{"compound": "Ti2GeSi", "space_group": "P21/m", "method": "r²SCAN", "bulk modulus [GPa]": 145}
{"compound": "Ta6Ga2Ge9As", "space_group": "C2", "method": "DFT-LDA", "bulk modulus [GPa]": 174}
{"compound": "TiW2", "space_group": "Fd-3m", "method": "r²SCAN", "bulk modulus [GPa]": 226}
{"compound": "Ca9CdO10", "space_group": "Cmmm", "method": "r²SCAN", "bulk modulus [GPa]": 119}
{"compound": "PaCo2Zn", "space_group": "Fm-3m", "method": "r²SCAN", "bulk modulus [GPa]": 135}
{"compound": "Hf2Ga2N", "space_group": "P63/mmc", "method": "r²SCAN", "bulk modulus [GPa]": 135}
{"compound": "Lu6Y6Ni2CuGa3Ge6", "space_group": "Pm", "method": "r²SCAN", "bulk modulus [GPa]": 79}
{"compound": "Mg3W2O10", "space_group": "P42/mnm", "method": "r2SCAN+U", "bulk modulus [GPa]": 154}
{"compound": "V3MoC3", "space_group": "I-43m", "method": "r²SCAN", "bulk modulus [GPa]": 257}
{"compound": "HfTi3C4", "space_group": "Pm-3m", "method": "r²SCAN", "bulk modulus [GPa]": 253}
{"compound": "Nd7Pt3", "space_group": "P63mc", "method": "r²SCAN", "bulk modulus [GPa]": 55}
{"compound": "Heusler YbPd2Sn", "method": "r²SCAN", "bulk modulus [GPa]": 111}